Calculated properties

When Ta2MnSe4 in C2/m (collinear up-up-down state) is calculated with v2-sregTM, the magnetic moment is 0.23 μ_B/atom.